Computed values

r²SCAN gives Ba2LaPtO6 (space group Fm-3m) an average spin moment m_s per Pt site including the moments it induces of 0.99 Bohr magnetons.
r²SCAN gives monoclinic Na₂MoReO₆ (space group P2₁/c) an average spin moment m_s per Mo site including the moments it induces of 1.31 Bohr magnetons.
r²SCAN+U predicts that tetragonal FeTiWO₆ (space group P4₂nm) has an average spin moment m_s per Fe site including the moments it induces of 4 Bohr magnetons.
r²SCAN predicts that tetragonal V₂Ru₃In (space group P4/mmm) has an average spin moment m_s per V site including the moments it induces of 0.37 Bohr magnetons.
r²SCAN+rVV10 gives triclinic C₁₈H₂₈CoF₆O₆ (space group P1̄) an average spin moment m_s per Co site including the moments it induces of 3 Bohr magnetons.
r²SCAN+U gives orthorhombic CsCoInF₆ (space group Imma) an average spin moment m_s per Co site including the moments it induces of 3 Bohr magnetons.
r²SCAN gives triple perovskite NaBa₃Ir₂O₉ (space group P6₃/mmc) an average spin moment m_s per Ir site including the moments it induces of 2.4 Bohr magnetons.
r²SCAN+U gives monoclinic EuPtBr₆ (space group C2/c) an average spin moment m_s per Eu site including the moments it induces of 6.98 Bohr magnetons.
r²SCAN+U+rVV10 gives triclinic KTl₂MnBr₆ (space group P1̄) an average spin moment m_s per Mn site including the moments it induces of 4 Bohr magnetons.
r²SCAN gives PrFeGe3 (space group I4mm) an average spin moment m_s per Fe site including the moments it induces of 1.06 Bohr magnetons.
r²SCAN gives orthorhombic Ba₄PdTaO₈ (space group Cmmm) an average spin moment m_s per Pd site including the moments it induces of 0.85 Bohr magnetons.
r²SCAN+U+rVV10 predicts that trigonal KMnVCl₆ (space group P312) has an average spin moment m_s per Mn site including the moments it induces of 5 Bohr magnetons and an average spin moment m_s per V site including the moments it induces of 2 Bohr magnetons.
r²SCAN gives L12 TaCo₃ an average spin moment m_s per Co site including the moments it induces of 0.61 Bohr magnetons.
r²SCAN+U+rVV10 predicts that tetragonal Cs₃FeBr₅ (space group I4/mcm) has an average spin moment m_s per Fe site including the moments it induces of 4 Bohr magnetons.
r²SCAN+U predicts that monoclinic copper(II) tantalate (space group C2/m) has an average spin moment m_s per Cu site including the moments it induces of 1 Bohr magnetons.
r²SCAN+U+rVV10 gives Tl2MnCl6 (space group Fm-3m) an average spin moment m_s per Mn site including the moments it induces of 3 Bohr magnetons.
r²SCAN+U gives K2SrCu(NO2)6 (space group Fmmm) an average spin moment m_s per Cu site including the moments it induces of 1 Bohr magnetons.
r²SCAN gives double perovskite Ba₂YIrO₆ an average spin moment m_s per Ir site including the moments it induces of 1.98 Bohr magnetons.
r²SCAN gives Zr6CrSb2 (space group P-62m) (remark: With all its spins parallel, the crystal lies 0.56 meV per spin above this order in r2SCAN, which is far less than in the model. So its spins don't follow the model, and none of these values can be relied on) an average spin moment m_s per Cr site including the moments it induces of 2.48 Bohr magnetons.
r²SCAN predicts that monoclinic CuMg₅O₆ (space group C2/m) has an average spin moment m_s per Cu site including the moments it induces of 1 Bohr magnetons.
r²SCAN gives cubic TaMn₄Rh (space group F4̄3m) an average spin moment m_s per Mn site including the moments it induces of 2.95 Bohr magnetons.
r²SCAN gives Ti8MnCu3 (space group P4/mmm) an average spin moment m_s per Mn site including the moments it induces of 3.02 Bohr magnetons.
r²SCAN+U+rVV10 gives CsHgMoCl6 (space group P312) an average spin moment m_s per Mo site including the moments it induces of 3 Bohr magnetons.
r²SCAN predicts that orthorhombic Nb₃Mn₂Ga₃ (space group Immm) has an average spin moment m_s per Mn site including the moments it induces of 2.89 Bohr magnetons.
r²SCAN+U gives rhombohedral Ba₂Ta₃WO₁₂ (space group R3̄m) an average spin moment m_s per W site including the moments it induces of 1 Bohr magnetons.
r²SCAN gives orthorhombic BaMnO₂Se (space group Cmcm) an average spin moment m_s per Mn site including the moments it induces of 3 Bohr magnetons.
r²SCAN predicts that triclinic MgNiCo₂O₆ (space group P1̄) has an average spin moment m_s per Ni site including the moments it induces of 1.58 Bohr magnetons and an average spin moment m_s per Co site including the moments it induces of 0.80 Bohr magnetons.
r²SCAN gives trigonal FrPtTeO₆ (space group P312) an average spin moment m_s per Pt site including the moments it induces of 1 Bohr magnetons.
r²SCAN predicts that tetragonal ScVSn (space group P4/nmm) (remark: With all its spins parallel, the crystal lies 174 meV per spin above this order in r2SCAN, which is far less than in the model. So its spins don't follow the model, and none of these values can be relied on) has an average spin moment m_s per V site including the moments it induces of 2.08 Bohr magnetons.
r²SCAN gives tetragonal FeRh₄Al₅ (space group P4/mmm) an average spin moment m_s per Fe site including the moments it induces of 0.30 Bohr magnetons.
r²SCAN+U predicts that trigonal InVF₆ (space group P3̄1c) has an average spin moment m_s per V site including the moments it induces of 2 Bohr magnetons.
r²SCAN+U predicts that monoclinic Na₃Ni₂CoO₆ (space group C2/m) has an average spin moment m_s per Ni site including the moments it induces of 1.5 Bohr magnetons and an average spin moment m_s per Co site including the moments it induces of 1 Bohr magnetons.